Simulation summary

HSE06 hybrid DFT predicts that MgSe in P4₂/mnm (biaxially strained by -0.8% in the (100) plane) has a computed E_g (direct) of 3.669 eV. In experiments on unstrained MgSe (zinc blende, F-43m), the band gap is 4.05 eV (300 K).
r2SCAN+D3(BJ)-ATM gives Ti₂S₃Se in C2/m (same cell size and shape as Zr₂S₃Se) a computed E_g (direct) of 0.710 eV.
PBEsol+D3(BJ) gives Rb₂AsCl₅ in I4mm a computed E_g (direct) of 3.370 eV.
HSE06 hybrid DFT gives Sn₂Pb₃SeTe₄ in R-3m (+1.6% biaxial strain parallel to (11-20), zero out-of-plane strain) a computed E_g (direct) of 0.755 eV, a strain energy E_s of 5.300 meV/atom and an average in-plane stress (tensile positive) of 1.569 GPa.